Simulation summary

Q: What does r2SCAN+rVV10 give for cubic Mg2Sn(111) on a rhombohedral Bi2Se3(0001) substrate?
A: The work per unit area to separate the interface into two free surfaces is 0.540 J/m^2, the closest atomic contact across the interface is 2.75 Å and the interfacial dipole shift is -1.18 eV.

Task: estimate the r2SCAN+rVV10 result for α-Ta(110) on an orthorhombic Sr2Ta2O7(010) substrate (remark: this method failed a lab check: work of separation).
Answer: work per unit area to separate the interface into two free surfaces 1.55 J/m^2

Q: What does r2SCAN+rVV10 give for tetragonal Sn(100) on a L12 NbIr3(100) substrate?
A: The work per unit area to separate the interface into two free surfaces is 3.79 J/m^2, the closest atomic contact across the interface is 2.66 Å and the junction contact potential is -0.945 eV.

Task: estimate the r2SCAN+rVV10 result for F-43m BeS(110) on P63/mmc Na3As(10-11), fit 3.
Answer: work per unit area to separate the interface into two free surfaces 0.404 J/m^2, closest atomic contact across the interface 2.18 Å and interfacial dipole shift 1.47 eV

Task: estimate the r2SCAN+rVV10 result for Pnma Ca3SiO(100) on Fm-3m Mg2Si(110), fit 2.
Answer: work per unit area to separate the interface into two free surfaces 1.18 J/m^2, closest atomic contact across the interface 2.94 Å and interfacial dipole shift -1.48 eV

Task: estimate the r2SCAN+rVV10 result for fcc Ni(100) on a tetragonal HfO2(100) substrate, lattice match 3 (remark: this method failed a lab check: work of separation).
Answer: work per unit area to separate the interface into two free surfaces 1.71 J/m^2

Q: What does r2SCAN+rVV10 give for cubic ThN(100) on an orthorhombic Sb2Se3(100) substrate (remark: this method failed a lab check: work of separation)?
A: The work per unit area to separate the interface into two free surfaces is 1.81 J/m^2.

Task: estimate the r2SCAN+rVV10 result for cubic CoSi2(111) on a rhombohedral CaCO3(0001) substrate (remark: this method failed a lab check: work of separation).
Answer: work per unit area to separate the interface into two free surfaces 0.582 J/m^2

Q: What does r2SCAN+rVV10 give for fcc Ni(110) on an orthorhombic CaH2(001) substrate, lattice match 3 (remark: this method failed a lab check: work of separation)?
A: The work per unit area to separate the interface into two free surfaces is 2.20 J/m^2.

Q: What does r2SCAN+rVV10 give for hexagonal C(0001) on a cubic BaSnO3(100) substrate (remark: this method failed a lab check: work of separation)?
A: The work per unit area to separate the interface into two free surfaces is 0.448 J/m^2.

Task: estimate the r2SCAN+rVV10 result for P6/mmm NbB2(10-11) on Pm-3m Ca3SnO(110) (remark: this method failed a lab check: work of separation).
Answer: work per unit area to separate the interface into two free surfaces 1.14 J/m^2

Task: estimate the r2SCAN+rVV10 result for P4/mmm NbIr(101) on P41212 TeO2(101) (remark: this method failed a lab check: work of separation).
Answer: work per unit area to separate the interface into two free surfaces 2.83 J/m^2

Task: estimate the r2SCAN+rVV10 result for tetragonal SnO(001) on a tetragonal HfO2(100) substrate.
Answer: work per unit area to separate the interface into two free surfaces 0.468 J/m^2, closest atomic contact across the interface 3.19 Å and interfacial dipole shift -0.0712 eV

Task: estimate the r2SCAN+rVV10 result for rhombohedral RbSmO2(10-14) on a cubic ZnS(110) substrate.
Answer: work per unit area to separate the interface into two free surfaces 0.684 J/m^2, closest atomic contact across the interface 1.94 Å and interfacial dipole shift -2.74 eV

Q: What does r2SCAN+rVV10 give for bcc Na(110) on a monoclinic NbAs2(001) substrate, lattice match 4?
A: The work per unit area to separate the interface into two free surfaces is 2.00 J/m^2, the closest atomic contact across the interface is 2.69 Å and the junction contact potential is -2.22 eV.

Task: estimate the r2SCAN+rVV10 result for antifluorite Li2O(111) on a monoclinic AlNbO4(001) substrate.
Answer: work per unit area to separate the interface into two free surfaces 0.853 J/m^2, closest atomic contact across the interface 1.88 Å and interfacial dipole shift -2.03 eV

Task: estimate the r2SCAN+rVV10 result for tetragonal FePt(101) on a hexagonal Ti(10-11) substrate.
Answer: work per unit area to separate the interface into two free surfaces 4.90 J/m^2, closest atomic contact across the interface 2.40 Å and junction contact potential 0.763 eV

Task: estimate the r2SCAN+rVV10 result for hexagonal Pt2Ge(10-10) on a cubic TaN(100) substrate.
Answer: work per unit area to separate the interface into two free surfaces 2.74 J/m^2, closest atomic contact across the interface 2.46 Å and junction contact potential 1.95 eV

Task: estimate the r2SCAN+rVV10 result for Pnma Ir2Si(010) on Fm-3m TiN(100), fit 2.
Answer: work per unit area to separate the interface into two free surfaces 2.46 J/m^2, closest atomic contact across the interface 2.03 Å and junction contact potential 2.41 eV

Q: What does r2SCAN+rVV10 give for tetragonal LaOBr(001) on a rock-salt MgO(100) substrate?
A: The work per unit area to separate the interface into two free surfaces is 0.290 J/m^2, the closest atomic contact across the interface is 3.07 Å and the interfacial dipole shift is -0.225 eV.

Q: What does r2SCAN+rVV10 give for cubic NbC(100) on a cubic TaC(100) substrate?
A: The work per unit area to separate the interface into two free surfaces is 3.77 J/m^2, the closest atomic contact across the interface is 2.23 Å and the junction contact potential is 0.0890 eV.

Task: estimate the r2SCAN+rVV10 result for I4/mmm ZrAl3(101) on Fm-3m TiN(100), fit 2.
Answer: work per unit area to separate the interface into two free surfaces 1.85 J/m^2, closest atomic contact across the interface 1.94 Å and junction contact potential 1.45 eV

Q: What does r2SCAN+rVV10 give for Fm-3m ScSb(100) on I-42d AgAlSe2(110) (remark: this method failed a lab check: work of separation)?
A: The work per unit area to separate the interface into two free surfaces is 0.779 J/m^2.

Task: estimate the r2SCAN+rVV10 result for P41212 TeO2(100) on P2/c ScTaO4(010).
Answer: work per unit area to separate the interface into two free surfaces 0.564 J/m^2, closest atomic contact across the interface 2.13 Å and interfacial dipole shift -0.428 eV

Task: estimate the r2SCAN+rVV10 result for cubic BAs(110) on a monoclinic BiScO3(010) substrate, lattice match 2.
Answer: work per unit area to separate the interface into two free surfaces 1.79 J/m^2 and closest atomic contact across the interface 1.40 Å

Q: What does r2SCAN+rVV10 give for hexagonal ZrNi3(10-11) on an α-Al(111) substrate?
A: The work per unit area to separate the interface into two free surfaces is 4.65 J/m^2, the closest atomic contact across the interface is 2.32 Å and the junction contact potential is 0.569 eV.

Q: What does r2SCAN+rVV10 give for face-centered cubic Ag(100) on a L21 Co2MnSn(100) substrate, lattice match 2?
A: The work per unit area to separate the interface into two free surfaces is 3.32 J/m^2, the closest atomic contact across the interface is 2.66 Å and the junction contact potential is 0.0481 eV.

Q: What does r2SCAN+rVV10 give for cubic HfN(100) on a rhombohedral NaTlO2(10-11) substrate (remark: this method failed a lab check: work of separation)?
A: The work per unit area to separate the interface into two free surfaces is 3.36 J/m^2.

Q: What does r2SCAN+rVV10 give for hexagonal Sr(0001) on a hexagonal Re(0001) substrate?
A: The work per unit area to separate the interface into two free surfaces is 2.22 J/m^2, the closest atomic contact across the interface is 2.93 Å and the junction contact potential is -2.21 eV.

Task: estimate the r2SCAN+rVV10 result for orthorhombic Ca3SiO(110) on a monoclinic Ag2SiS3(10-1) substrate.
Answer: work per unit area to separate the interface into two free surfaces 1.90 J/m^2, closest atomic contact across the interface 2.42 Å and interfacial dipole shift -1.09 eV

Q: What does r2SCAN+rVV10 give for orthorhombic Sr3Sn2O7(001) on a tetragonal CuInSe2(103) substrate?
A: The work per unit area to separate the interface into two free surfaces is 1.35 J/m^2, the closest atomic contact across the interface is 2.06 Å and the interfacial dipole shift is -0.871 eV.

Task: estimate the r2SCAN+rVV10 result for tetragonal CdAs2(100) on a cubic GaAs(111)A substrate, lattice match 2.
Answer: work per unit area to separate the interface into two free surfaces 1.08 J/m^2, closest atomic contact across the interface 2.46 Å and interfacial dipole shift -0.736 eV